DFT results

| formula | space group | functional | remark | energy relative to the Pnma structure [meV/atom] |
|---|---|---|---|---|
| tetragonal perovskite strontium zirconium oxide | - | r2SCAN+rVV10 | doubtful: it includes the strain energy of another functional's geometry | 9.55 |
| zinc-blende tin(II) sulfide | - | LDA | - | 409.1 |
| rutile titania | - | PBE | - | 19.71 |
| YGaO$_3$ | C2/m, No. 12 | r2SCAN | - | 167.0 |